Calculated properties

Q: What does r2SCAN meta-GGA give for NiB7P9 (P3m1) (remark: the magnetic order is undecided)?
A: The max. atomic moment is 0.24 μB, the μ_0M_s is 0.02 T, the abs(P(EF)) is 15 % and the energy advantage of parallel spin alignment over the best alternative arrangement is -0.1 meV per magnetic atom.

Q: What does r2SCAN meta-GGA give for AcMg3N3 (P6_3/mmc)?
A: The total magnetic moment per atom is 0.00 μ_B/atom.

Q: What does r2SCAN+D4 give for BiAlBr4 (P31)?
A: The V/N is 34.7 A^3/atom.

Task: estimate the HSE06 hybrid DFT result for K5Cu3Cl9 (I4mm).
Answer: bandgap calculated with the HSE06 hybrid functional 1.13 eV

Task: estimate the r2SCAN meta-GGA result for CsBaCuF5 (C2/c).
Answer: max. atomic moment 0.73 μB, μ_0M_s 0.00 T and energy advantage of parallel spin alignment over the best alternative arrangement -1 meV per magnetic atom

Q: What does r2SCAN meta-GGA give for IrZnGa (Fdd2)?
A: The minimum plasma frequency over all directions is 1.52 eV, the ωp (maximum over directions) is 2.01 eV, the root mean square Fermi velocity is 4.00 10⁵ m/s, the product of bulk resistivity and electron mean free path is 81.1 10⁻¹⁶ Ω m², the resistivity–mean free path product along the most favorable axis is 80.3 10⁻¹⁶ Ω m² and the resistivity–mean free path product along the least favorable axis is 82.5 10⁻¹⁶ Ω m².

Task: estimate the HSE06 hybrid DFT result for K2Cu2ZrTe4 (P4_2/nnm).
Answer: calculated smallest valence-to-conduction band separation at the same k-point 2.49 eV

Task: estimate the r2SCAN+U result for FePa2O6 (P42/mnm) (remark: the magnetic order is undecided).
Answer: total magnetic moment per atom 0.00 μ_B/atom

Task: estimate the DFT (PBE) result for K3TaTe4 (I-43m).
Answer: total magnetic moment per atom 0.00 μ_B/atom

Task: estimate the r2SCAN+rVV10 result for Sr2C3ON4(CO3) (P1).
Answer: modulus of elasticity in shear 28 GPa and Young's modulus (Y) 75 GPa

Q: What does a study of an altermagnet's splitting in HSE06 (with r2SCAN's k-mesh correction) give for KCu2ClF5 (Cc) (remark: from a coarse k-mesh)?
A: The HSE06-calculated average altermagnetic (AM) splitting of opposite-spin bands is 0.217 eV.

Q: What does r2SCAN meta-GGA give for LiSiBO4 (R3)?
A: The E_form is -2.74 eV per atom.